Calculations on LuAu2 [P6/mmm] (+3.6% uniaxial strain along [0001]) with r2SCAN meta-GGA (remark: without LO-TO splitting) yield a highest phonon wavenumber at q = 0 (without LO–TO splitting) of 157 cm^-1.
With SevenNet-l3i5+D3(BJ) (machine-learned potential), we obtain for TlMg2SbN4 [Pmn21] an enthalpy of formation of -0.2 eV atom⁻¹.
Calculations on Sc2SiSe [R-3m] with SevenNet-0 (machine-learned potential) yield a volume of 21 Å³ per atom.
With r²SCAN-L, we obtain for Ge3Si2C [P3m1] (+3% axial strain in the [0001] direction) a theoretical energy band gap of 0.0 eV.
With mBEEF, we obtain for bromoform (CHBr3) [P63] (at a pressure of 8 GPa) (remark: doubtful) a hole effective mass (harmonic mean over directions) of 0.873 mₑ.
With rVV10, we obtain for C9H10P2 [P21] a minimum optical phonon frequency ω_min at the Γ point (imaginary modes negative) of 33.59 cm^-1.
Calculations on Zn4CdSe4Te [R3m] with GGA-PBEsol yield a volume of 25 Å³ per atom.
Calculations on PuO [R-3m] (+1.6% axial strain in the [1-100] direction) with GGA-PBEsol (remark: doubtful) yield a density of states within about 0.4 eV of the Fermi energy of 1.700 states/eV per atom.
With GGA-PBEsol, we obtain for Pb5GeSn4 [R3m] a volume of 37 Å³ per atom.
Calculations on Ni6CrAs [P4/mmm] with MACE-MPA-0 (machine-learned potential) yield an incompressibility of 188 GPa.
Calculations on magnesium orthotitanate (Mg2TiO4) [Imma] with HSE06 hybrid DFT yield a lattice constant a of 5.872 Å, a b lattice parameter of 12.04 Å, a c-axis lattice parameter of 8.449 Å, a D_calc of 3.570 g/cc, an average distance from each atom to its closest neighbor of 1.897 Å and a shortest bond length from Mg to its first coordination sphere of 2.030 Å. Measurements on Mg2TiO4 (inverse spinel, Fd-3m) find a density of 3.55 g/cm³.
Calculations on Cu2Pt2Co3 [C2/m] with HSE06 hybrid DFT yield a net magnetization of 1.0 μB per atom.
With r²SCAN+D3(BJ)-ATM, we obtain for CdSr5 [P4/mmm] an enthalpy of formation of -0.1 eV atom⁻¹.
With HSE06 hybrid DFT, we obtain for TiZrHf2O8 [C2/m] a lattice constant a of 9.490 Å, a b lattice parameter of 6.315 Å, a c-axis lattice parameter of 4.778 Å, a D_calc of 7.239 g/cc, an average distance from each atom to its closest neighbor of 2.008 Å and an angle between the a and c axes of the conventional cell of 90.01 degrees.
With r2SCAN meta-GGA, we obtain for LuYO3 [Pnma] a longest Lu bond length in the first coordination shell of 2.268 Å.
With r²SCAN+D3(BJ), we obtain for C3H9ClSn [P21/m] (at a pressure of 1 GPa) (remark: doubtful) a hole effective mass (harmonic mean over directions) of 2.572 mₑ.
With r²SCAN+D3(BJ), we obtain for W2SSe3 [Imm2] a lattice constant a of 3.266 Å, a b lattice parameter of 25.92 Å, a c-axis lattice parameter of 5.650 Å, a D_calc of 8.841 g/cc and an average distance from each atom to its closest neighbor of 2.487 Å.
Calculations on IrRe3 [Pm-3m] (at the lattice parameters of Mn3Ir) with BEEF-vdW yield a density of states within about 0.2 eV of the Fermi energy of 0.612 states/eV per atom, a Fermi velocity averaged over the Fermi surface of 6.663 10⁵ m/s, a Voigt–Reuss–Hill shear modulus of 375.9 GPa, a Young's modulus (Voigt–Reuss–Hill average) of 986.4 GPa, an elastic stiffness coefficient c11 of 1171 GPa and an elastic stiffness coefficient c12 of 726.4 GPa.
With HISS, we obtain for YScNb3C4 [Cm] (+2.4% biaxial strain in the (001) plane, other dimensions held) a density of states within about 0.2 eV of the Fermi energy of 0.259 states/eV per atom.
Calculations on Ag7LuO12 [Im-3] with GGA-PBEsol yield a volume of 12 Å³ per atom.
With HISS+SOC, we obtain for PbCu6 [R-3m] (remark: doubtful: it relaxed to a cell whose proportions differ from the given one's by over 8%) a density of states within about 0.2 eV of the Fermi energy of 0.217 states/eV per atom.
With HSE06 hybrid DFT, we obtain for WNb11 [Immm] a density of states within about 0.4 eV of the Fermi energy of 1.076 states/eV per atom.
With PET-OMat-S (machine-learned potential), we obtain for YBaGe2 [Cmcm] (remark: without LO-TO splitting) a highest phonon wavenumber at q = 0 (without LO–TO splitting) of 193 cm^-1.
With DFT-LDA, we obtain for ZnMg5SSe5 [R3] an elastic-constant Debye temperature T_D of 248.6 K.